Simulation summary

Compound, System, Theory, Remark, Result
the aqueous cleavage of the Ge-Si bond of Ge(SiH3)(OH)2-SiH3 (a cluster model of SiGe) by F⁻, "1 further explicit water, etchant at 1 mol/L, associative path", DLPNO-CCSD(T)/CBS//B3LYP-D4 plus ωB97M-V/SMD solvation, "this method missed its lab check; with so few waters the separated reactants lie too high, so the etchant seems too reactive; ωB97M-V's barriers for Ge and SiGe are far above those from measured etch rates", Δ‡G at 25 °C (greatest increase from the reactants or any preceding local minimum) 94.6 kJ/mol; log10 of the reaction rate per bond in 1/s from the Eyring equation at 25 °C with 1 M etchant -3.8
Si-terminated C49-TiSi2(021) (unit cell with a < c < b) with an adsorbed layer of NH2, A = 1.36 nm², rev-vdW-DF2, "the surface itself rearranges; may be far too high, as forms that rebuild the surface were set aside", "work function of the adsorbate-covered surface at 16.2 per nm² 2.08 eV; adsorbate Bader charge, averaged over the adlayer, at 16.2 adsorbates/nm² -0.78 e"
an adlayer of acac on Ni-terminated δ-Ni2Si(100) (axes b < a < c), "1.57 nm² cell, acac: acetylacetonate", optB88-vdW//rev-vdW-DF2, not checked against measurements, "Ē_f per adsorbate (θ = 0.6 nm⁻², zero of energy: CH4(g), H2O(g), H2(g)) 3.91 eV; Ē_f per adsorbate (θ = 1.3 nm⁻², zero of energy: CH4(g), H2O(g), H2(g)) 3.87 eV; Ē_f per adsorbate (θ = 1.9 nm⁻², zero of energy: CH4(g), H2O(g), H2(g)) 3.84 eV; Ē_f per adsorbate (θ = 3.2 nm⁻², zero of energy: CH4(g), H2O(g), H2(g)) 4.05 eV; Ē_f per adsorbate (θ = 3.8 nm⁻², zero of energy: CH4(g), H2O(g), H2(g)) 4.17 eV; Ē_f per adsorbate (θ = 4.5 nm⁻², zero of energy: CH4(g), H2O(g), H2(g)) 4.50 eV"
a Si dangling bond (backed by two O and one Si) near the interface of SiO2 on Si0.75Ge0.25(110) strained to Si, "1.4 Å into the amorphous SiO2 from interface 1, total charge +1, reaction: Si-H → bare Si + H in a nearby bond", HISS, one path at one site in one model; the same calculation in HSE06 missed its lab check, energy of the transition state relative to the neutral passivated site alone and a hole at the valence edge of Si0.75Ge0.25 3.04 eV; energy of the final state relative to the neutral passivated site alone and a hole at the valence edge of Si0.75Ge0.25 2.44 eV